- Ce$_2$TiTaN$_5$ [Cmc2$_1$]: DFT (r2SCAN) net magnetic moment μ 0.2 Bohr magnetons per atom
- GaSn [Cmcm]: DFT (r2SCAN) bulk resistivity times mean free path along the axis where the product is largest 9.76 ×10⁻¹⁶ Ω m²